Q: What does r2SCAN+rVV10 give for a gain peak (mostly the O-H stretch of weakly hydrogen-bonded OH bonded to Si) in the infrared difference spectrum (after less before, reacting groups only, field normal to the surface, 20 cm-1 line width) of the step Mo(CO)6 → Mo(CO)5* + CO on low-cristobalite SiO₂(101) (single-silanol coverage: 4.9 nm⁻²) (1.6 nm² cell) (remark: not checked against measurements; the product may have lower forms)?
A: The gain in integrated IR intensity per cell, taken as that of one line of matching height is 36 km/mol.

Q: What does r2SCAN+rVV10 give for a gain peak (mostly the Si-H stretch of SiH bonded to Si) in the infrared difference spectrum (after less before, reacting groups only, field normal to the surface, 20 cm-1 line width) of the step SiH2Cl* → SiH* + HCl(g) (at two bonded surface atoms (Si-SiH2Cl and Si-H)) on Si(110) slab with H atoms on the remaining surface sites (1.3 nm² cell) (remark: not checked against measurements; this method's intensities are noisy on Si and Ge, and weak ones by twofold or more; the product may have lower forms)?
A: The gain in integrated IR intensity per cell, taken as that of one line of matching height is 9.3 km/mol.

Q: What does r2SCAN+rVV10 give for a gain peak (mostly the O-H stretch of weakly hydrogen-bonded OH bonded to two Al; the lower in wavenumber of 2 such) in the infrared difference spectrum (after less before, reacting groups only, field normal to the surface, 20 cm-1 line width) of the step O-H* + SiMe3(NMe2) → O-SiMe3* + HNMe2 on α-Al₂O₃(0001) (hydroxylated, bridging OH: 15.3 nm⁻²) (1.4 nm² cell) (remark: not checked against measurements; the product may have lower forms)?
A: The gain in integrated IR intensity per cell, taken as that of one line of matching height is 34 km/mol.

Task: estimate the r2SCAN+rVV10 result for a gain peak (mostly the symmetric N-H stretch of weakly hydrogen-bonded NH2 bonded to Si) in the infrared difference spectrum (after less before, reacting groups only, field normal to the surface, 20 cm-1 line width) of the step N-H* + MoF6 → N-MoF5* + HF on β-Si₃N₄(0001) (NH₂: 6.0 nm⁻², NH: 6.0 nm⁻²) (1.5 nm² cell) (remark: not checked against measurements; the product may have lower forms).
Answer: gain in integrated IR intensity per cell, taken as that of one line of matching height 19 km/mol